At the RPBE level, a 4-atom Mo cluster on bare TiC(100) (unreacted with the surface) (remark: the same calculation in r2SCAN+rVV10 missed its lab check) shows an energy of the heaped or upright form less the flat-lying form of 2.62 eV.

According to RPBE, Pd2/Cu(111) (most stable cluster geometry obtained, surface reaction not included) (remark: the same calculation in r2SCAN+rVV10 missed its lab check; this method wrongly makes the bulk metal magnetic) has an E_form per atom (vs. bulk metal) of 0.44 eV.

According to HSE06 (relaxed in HSE06), the N-for-O substitution in amorphous Ga-Zn oxide with 5 Ga to every 1 Zn (in place of an O atom that had two Ga neighbors at 1.81 and 1.84 Å and one Zn neighbor at 2.08 Å) (remark: a learned potential made the glass; not checked against measurements, and a related check on crystals missed; one site in one model) has an effective correlation energy U of 0.33 eV.

At the detailed balance with unit sticking on rev-vdW-DF2 level, MoOCl3* on Mo(110) (remark: this method missed its lab check on binding energies; some starts fell apart, so it may be short-lived) shows a base-10 logarithm of the desorption rate constant in s⁻¹ at 200 °C of -37.1, a base-10 logarithm of the desorption rate constant in s⁻¹ at 300 °C of -27.3 and a base-10 logarithm of the desorption rate constant in s⁻¹ at 400 °C of -20.5.

At the CCSD(T)//ωB97X-D3(BJ) level, the reaction Al(CF3)Cl(g) + e⁻ → AlCl⁺(g) + CF3(g) + 2e⁻ (remark: not checked against measurements) shows a thermochemical onset at 0 K of 10.50 eV.

According to HSE06 ΔSCF on r2SCAN+rVV10 geometries, a C atom (bonded to 2 H, O and C; one of 4 alike) of intact adsorbed Si(OEt)4 on HfO2 (amorphous, 6.7 surface OH per nm²) (adsorbate coverage of 0.84 per nm²) (remark: not checked against measurements; one small patch, and a learned potential made the glass; a bond of the surface opens) has a core-level C 1s binding-energy shift (relative to C bonded to 2 H, O and C in gaseous Si(OEt)4) of -0.83 eV.

According to r2SCAN+rVV10, the band of the antisymmetric deformation of CH3 bonded to C (12 modes per cell) at the reacting site after the step O-H* + Mo(NtBu)2(NMe2)2 → O-Mo(NtBu)2(NMe2)* + HNMe2 on (101)-oriented alpha-cristobalite SiO2 with 4.9 Q3 Si-OH surface sites per nm² (slab model with a cell area of 1.6 nm²) (remark: such values missed their lab check in r2SCAN+rVV10; the product may have lower forms) has an ω_harm (lowest mode of the band) of 1454 cm^-1 and an upper end of the band's harmonic frequency range of 1503 cm^-1.

At the rev-vdW-DF2 level, CCC(C)CCHCO* → CHCC(C)CC* + CO* on Ru(10-11) shows a C–C distance at the transition state (breaking bond) of 1.60 Å, an imaginary frequency of the transition state (magnitude, rigid slab) of 82 cm^-1, a transition-state net Bader charge of the adsorbate of -1.72 e and a ZPE correction to Ea,fwd of -0.07 eV.

At the ωB97M-V//ωB97X-D3(BJ) level, gaseous PbCl3 (name: lead trichloride) shows a Cl 3p character of the excess-electron orbital in the relaxed anion of 64 %, a Pb 6s character of the excess-electron orbital in the relaxed anion of 21 %, a Pb 6p character of the excess-electron orbital in the relaxed anion of 13 % and a root-mean-square radius of the excess electron's orbital at the optimized anion geometry of 2.4 Å.

According to r2SCAN+rVV10, the etch step (*Si)GeH2F → *SiH + GeHF(g) (GeHF leaving) on Si(111), with one H on each top Si atom (1.15 nm² cell) (remark: other bonds change too) has a new Si–H bond length in the product of 1.50 Å.

According to B2GP-PLYP-D3(BJ)//ωB97X-D3(BJ), the gas-phase electron-impact dissociative ionization HfF + e⁻ → Hf⁺ + F + 2e⁻ (remark: not checked against measurements; includes a large, rough spin-orbit shift; an atom's spin-orbit lowering may be too small) has a thermochemical onset at 0 K of 13.37 eV.

According to B3LYP-D4/C-PCM, the third intermediate in the aqueous cleavage of the Si-N bond of Si(NH2)F2-N(SiH3)2 (a cluster model of silicon nitride) by HF2⁻ (3 further explicit waters, etchant at 1 mol/L, associative path; at this point: adduct) has an interatomic distance r(Si-N) for the bond to the departing group of 1.823 Å, a Si–O distance to the incoming group of 1.817 Å and an entering group–reaction centre–leaving group bond angle of 93 deg.